| Compound | Symmetry | Case | Functional | Remark | Vertical emission energy if radiative (electron capture at charge +1) [eV] | Vertical photoionization energy (electron release from charge 0) [eV] |
|---|---|---|---|---|---|---|
| monoclinic hafnium dioxide | P2₁/c | Re on the Hf site, μ_tot(q = +1) = 2 μB, μ_tot(q = 0) = 3 μB | DD-r2SCAN | a lower electronic state was found; such values missed their lab check | 1.60 | 4.81 |